First-principles data

| compound | symmetry | system | theory | remark | result |
|---|---|---|---|---|---|
| GaCd2CuTe4 | I-4 | - | HSE12s | - | theoretical E_gap 1.4 eV |
| BaGeTeO6 | P-6c2 | - | r2SCAN+D3(BJ)-ATM | - | electron effective mass m* 0.50 m_e |
| Pd3Hf | Pm-3m | - | WC | - | electronic DOS in a window of about ±0.4 eV centered on the Fermi energy 0.481 states/eV per atom |
| PtNi | R-3m | biaxial ε_∥ = +2.25%, (10-10) plane | DFT (r2SCAN) | - | average volume per atom 14 A^3/atom |
| GaNi3 | Pm-3m | - | AM05 | without LO-TO splitting | maximum zone-center phonon frequency (no LO-TO splitting) 289 cm-1 |
| orthorhombic magnesium silicon nitride | Pna21 | - | PET-MAD-S 1.6 (machine-learned potential) | - | average volume per atom 11 A^3/atom |
| AlYSe3 | P3m1 | - | rev-vdW-DF2 | - | enthalpy of formation -1.4 eV per atom |
| Ag2TeI6 | R-3 | - | r2SCAN+D3(BJ) | - | softest optical mode frequency at q = 0 (negative if unstable) 21.61 cm-1 |